First-principles data

hydroxylated low-cristobalite SiO2(101) with 4.9 non-geminal silanols per nm², etch step (*NH)2(*O)SiF + HF(g) + H2O(g) → (*NH)(*O)SiF2···*NH2 + H2O(g) (HF adding across the Si-N back bond, with H2O as the proton's relay; NH in place of two of the site's O neighbours), cell area 1.63 nm²
functional: r²SCAN+rVV10
r(Si-F) at the TS, bond formed: 1.95 Å
r(O-H) at the TS, bond formed: 1.09 Å
r(N-H) at the TS, bond formed: 1.62 Å
F-H separation at the saddle point (bond broken in the reaction): 1.29 Å
O-H separation at the saddle point (bond broken in the reaction): 1.05 Å
lower limit of the imaginary vibrational frequency at the transition state: 293 cm^-1

Si(100)-(2×1):F with one F on each dimer atom, etch step (*Ge)2(*GeF)SiF + HF(g) → (*Ge)2SiF2 + *GeHF (HF breaking the Si-Ge dimer bond; Ge in place of three of the site's Si neighbours), cell area 1.18 nm²
functional: r²SCAN+rVV10
r(Si-F) at the TS, bond formed: 1.94 Å
r(Ge-H) at the TS, bond formed: 2.14 Å
F-H separation at the saddle point (bond broken in the reaction): 1.00 Å
Si-Ge separation at the saddle point (bond broken in the reaction): 2.99 Å
lower limit of the imaginary vibrational frequency at the transition state: 316 cm^-1